Simulation summary

Compound & Case & Theory & Remark & Initial-state O 1s binding-energy shift (relative to its element's mean in the defect-free film) [eV] & Initial-state O 1s binding-energy shift (relative to the same atom without the defect) [eV] \\
\hline
InGaZnO4 in the amorphous phase & O atom (bonded to 2 In and 1 Zn; 3.27 Å from the defect) at an O vacancy holding one H (charge -1; as H on metal; the missing O was bonded to 2 Ga and 2 Zn; nearest metals Zn at 2.0 Å, Ga at 2.0 Å, Zn at 2.0 Å, Ga at 2.4 Å and Zn at 3.3 Å) & DFT (r2SCAN) & not checked against measurements; a learned potential made the glass; metals trap two of the electrons, and in HSE06 such forms are almost never as stable as charge +1; without the cell's charged background, about 0.2 eV higher per unit of positive charge; with the core hole its sign may differ & -0.83 & -0.05 \\